When V_O with 2 added F near the m-HfO₂(001)/a-SiO₂ interface (0.2 Å inside the m-HfO₂ layer, measured from interface 1) is calculated with HSE06 (remark: one site in one model; the defect moves or rebonds away from this site; includes a wider rearrangement of the stack; not checked against measurements), the binding energy (positive if bound) relative to 2 separate atoms of interstitial F 4.7 Å into the amorphous SiO2 (Fermi level at the VBM of monoclinic HfO2) is -0.39 eV and the binding energy (positive if bound) relative to 2 separate atoms of interstitial F 4.7 Å into the amorphous SiO2 (Fermi level at mid-gap of monoclinic HfO2) is 3.28 eV.